crystal, symmetry, method, remark, highest Γ-point phonon frequency [cm⁻¹]
Zr6IrCu5, Cmmm, PBEsol, without LO-TO splitting, 211
trigonal ordered Rb₀.₅K₂.₅As, "P3m1, no. 156", PBEsol, without LO-TO splitting, 137
tetragonal ordered MgSe₀.₈Te₀.₂, "I4̄m2, no. 119", PET-MAD-S 1.6 (machine-learned potential), without LO-TO splitting, 326
WCr2, P63/mmc, PET-OMat-S (machine-learned potential), without LO-TO splitting, 380
rhombohedral ordered In₀.₅GaAl₀.₅O₃, "R3̄, no. 148", PBEsol, without LO-TO splitting, 676
perovskite YRuO₃, -, MACE-MPA-0 (machine-learned potential), without LO-TO splitting, 512
tetragonal ordered Hg₀.₂Zn₀.₈Te, "I4̄m2, no. 119", PET-MAD-S 1.6+D3(BJ) (machine-learned potential), without LO-TO splitting, 200
Pt4AuSn, P21/m, PBEsol, without LO-TO splitting, 176